First-principles data

## BaLa2SnTe2 in Pmmn, no. 59
r2SCAN results
net magnetic moment μ: 0.00 μB per atom